| Crystal | Symmetry | System | Functional | Remark | Work function [eV] |
|---|---|---|---|---|---|
| orthorhombic LaZrCu (0 0 1) | Cmcm, #63 | 12.3 Å thick layer | BLYP | - | 2.33 |
| tetragonal La<sub>4</sub>PdZn (1 0 1) | P4/mcc, #124 | 4.7 Å thick layer | WC | - | 2.08 |
| trigonal CoAl<sub>3</sub> (10-10) | P-3m1, #164 | 14.6 Å thick layer | r²SCAN | - | 4.00 |
| ScZnIn<sub>2</sub> | - | slab cut parallel to the (001) plane, thickness ≈ 7 Å, indexed as {0001} in the underlying hexagonal cell, Hg substituted for the outermost In | optB88-vdW | - | 4.16 |
| rhombohedral Zr<sub>2</sub>Nb<sub>2</sub>C<sub>3</sub> (11-20) | R-3m, #166 | 4.8 Å thick layer | r²SCAN | - | 3.41 |
| Sr8Ag | I4/mmm | (100) surface, 13.7 Å film | HSE | - | 2.56 |
| MgPtIn | F-43m | (110) surface, 11.1 Å film | HSE | - | 4.00 |
| tetragonal CaMnFeGe<sub>2</sub> (1 0 0) | I-4m2, #119 | 5.8 Å thick layer | HSE | doubtful | 3.63 |
| Ta<sub>2</sub>MoS<sub>5</sub>Se | - | neutral V<sub>Se</sub> in a sheet, 36-atom simulation cell | GGA-PBEsol | doubtful | 5.60 |
| tetragonal CaMnRhP<sub>2</sub> (1 0 0) | I-4m2, #119 | 7.9 Å thick layer | r²SCAN | doubtful | 3.95 |
| monoclinic Pd<sub>5</sub>Se<sub>2</sub> (0 0 1) | C2/c, #15 | 10.9 Å thick layer | GGA-PBEsol | - | 4.98 |
| tetragonal BaCa<sub>2</sub>Au<sub>2</sub> (1 0 0) | I4/mmm, #139 | 7.2 Å thick layer | GGA-PBEsol | - | 2.82 |
| tetragonal TiNi<sub>2</sub>Ga (1 1 0) | P4/mmm, #123 | 4.3 Å thick layer | optPBE-vdW | - | 4.44 |
| tetragonal FeCoNi<sub>3</sub> (1 1 0) | I4mm, #107 | 3.5 Å thick layer | r²SCAN | - | 4.71 |
| tetragonal Sc<sub>5</sub>Ag<sub>4</sub>Zn (1 0 1) | P4/mmm, #123 | 6.6 Å thick layer | GGA-PBEsol | - | 3.43 |
| tetragonal SrNi<sub>2</sub>Si<sub>2</sub>N (1 0 0) | I4/mmm, #139 | 3.8 Å thick layer | vdW-DF2 | - | 3.98 |
| tetragonal Ba<sub>2</sub>Sr<sub>2</sub>P<sub>2</sub>O (1 0 0) | I4/mmm, #139 | 12.1 Å thick layer | LDA | - | 2.67 |
| Ba2NiGe | R3m | (11-20) surface, 4.3 Å film | mTASK | doubtful | 1.56 |
| RuIrCu | - | slab cut parallel to the (101) plane, ≈10 Å thick, Cu → Ag substitution at the outermost Cu sites | vdW-DF-C09 | - | 4.57 |
| trigonal Ti<sub>3</sub>Cu<sub>4</sub>Al<sub>2</sub> (11-20) | P-3m1, #164 | 4.2 Å thick layer | r²SCAN | - | 4.13 |
| tetragonal Ni<sub>8</sub>P (1 0 0) | I4/mmm, #139 | 10.9 Å thick layer | HSE12s | doubtful | 3.90 |
| monoclinic rubidium hyperoxide (RbO<sub>2</sub>) | C2/c, #15 | (0 1 0) face, 4.5 Å thick layer | TASK | - | 3.25 |
| LaAuZn2Si | Imm2 | (010) surface, 12.7 Å film | HSE | - | 3.67 |
| hexagonal Y<sub>2</sub>IrGa<sub>3</sub> (10-10) | P6<sub>3</sub>/mmc, #194 | 14.1 Å thick layer | mBEEF | - | 3.21 |